Computed values

At the PBEsol on r2SCAN geometries level, Nb migration by the vacancy mechanism in Os [P63/mmc] (on Os's site, paired with a vacancy of Os) (remark: not checked against measurements) shows a barrier to migration parallel to the (001) plane of 3.23 eV, an upper limit on the migration energy for diffusion in all three dimensions of 3.36 eV, an energy of the highest solute–vacancy exchange transition state above the lowest-energy solute–vacancy pair of 2.07 eV and a vacancy–solute binding energy, positive for attraction of 0.18 eV.
At the r2SCAN level, interstitial Ge (Ge_i) diffusion in titanium disilicide [Cmcm] (cell edges ordered a < c < b) (remark: not checked against measurements) shows an Em along [001] of 1.37 eV, a barrier to migration parallel to the (010) plane of 1.78 eV, a 3D migration barrier of 1.88 eV, a formation energy of the highest transition state for Ge migration, referenced to bulk Ge of 6.15 eV, an E_int − E_min, with E_int for the true interstitial and E_min for the lowest-energy form, on a host site of 1.27 eV and an interstitial migration energy Em along a path that never takes a substitutional site of 1.00 eV.
At the r2SCAN level, vacancy-mediated migration of Co in ruthenium monosilicide [Pm-3m] (on the Ru sublattice, in a pair with one Ru vacancy) (remark: not checked against measurements; an upper bound; activation energies built on it missed their lab check) shows a 3D migration barrier of 3.88 eV and an energy of the highest solute–vacancy exchange transition state above the lowest-energy solute–vacancy pair of 3.02 eV.